r²SCAN+rVV10 with HSE06 band edges gives WSSe on WSe2 (remark: this method failed a lab check: barrier for holes) a band offset VBM(bottom layer) − VBM(top layer) of -0.011 eV. r²SCAN+rVV10 with HSE06 band edges gives W(110) bonded to andalusite-structured Al2SiO5(001) an electron injection barrier of 3.67 eV. r2SCAN meta-GGA gives Nb3W on amorphous HfO2 (remark: a learned potential made the glass) a separated-electrode WF of 3.809 eV and an unrelaxed W_sep of 3.203 J m⁻². r2SCAN meta-GGA predicts that Ni2In3 on Ge(001) has an interfacial energy γ of 0.83 J m⁻². r²SCAN+rVV10 gives the Pm-3m ZrIr3(110)/I-42d CuAlS2(101) interface a shortest interatomic distance across the interface of 2.21 Å and an interface dipole of -0.69 eV. r²SCAN+rVV10 with HSE06 band edges gives the Fd-3m TiW(100) [bcc (100)]/P4_2/mmc PtS(101) interface (remark: this method failed a lab check: a barrier's change between two metals on one substrate) an electron injection barrier of 0.97 eV and a hole injection barrier of 0.59 eV. r²SCAN+rVV10 with HSE06 band edges predicts that the Fd-3m TiW(111) [bcc (111)]/R-3m KNdTe2(0001) interface (remark: this method failed a lab check: a barrier's change between two metals on one substrate; 4f levels left out) has an electron injection barrier of 0.15 eV and a hole injection barrier of 1.44 eV. r²SCAN+rVV10 with HSE06 band edges gives the Pnma MoGe2(101)/I-43d Bi4Ge3O12(100) interface (remark: this method failed a lab check: a barrier's change between two metals on one substrate) a hole injection barrier of 2.82 eV. r²SCAN+rVV10 with HSE06 band edges predicts that the P6_3/mmc Ti(0001)/F-43m ZrCoBi(110) interface (remark: this method failed a lab check: a barrier's change between two metals on one substrate) has an electron injection barrier of 0.37 eV and a hole injection barrier of 0.92 eV. r²SCAN+rVV10 predicts that ML arsenene in contact with ZrTe2 has an unrelaxed work of adhesion of 0.235 J m⁻², an interfacial separation d_int of 3.545 Å, a contact work function of 5.039 eV and a vacuum level shift on adding the 2D layer of -0.102 eV. r²SCAN+rVV10 gives the P-4m2 CdZnTe2(100) [zincblende (110)]/Pm-3m SrTiO3(110) interface an ideal work of separation (W_sep) of 0.42 J m⁻², a shortest interatomic distance across the interface of 1.92 Å and an interface dipole of 0.63 eV. r²SCAN+rVV10 gives the Pnnm RuSb2(110)/P-4m2 CdZnTe2(100) [zincblende (110)] interface an ideal work of separation (W_sep) of 0.50 J m⁻², a shortest interatomic distance across the interface of 2.93 Å and an interface dipole of -0.40 eV. HSE06 + spin-orbit coupling predicts that the In0.4375Ga0.5625As0.4375Sb0.5625/Ga0.0625In0.9375As heterojunction grown on InAs(001) has a band offset CBM(second layer) − CBM(first layer) of -0.410 eV, a band offset VBM(first layer) − VBM(second layer) of 0.380 eV, a calculated band gap of the first layer of 0.307 eV and a calculated band gap of the second layer of 0.277 eV. r²SCAN with HSE06 band edges gives Lu5Si3 on Si(001), with segregated In (remark: this method failed its lab check) an electron injection barrier of 0.27 eV and a hole injection barrier of 0.85 eV. r2SCAN meta-GGA gives Lu3Si5 in contact with Si(001), with P segregation an interfacial energy γ of 0.72 J m⁻². r²SCAN+rVV10 gives Pa-3 RuTe2(100) on Fm-3m KBr(100) an ideal work of separation (W_sep) of 0.28 J m⁻², a shortest interatomic distance across the interface of 3.47 Å and an interface dipole of 0.72 eV.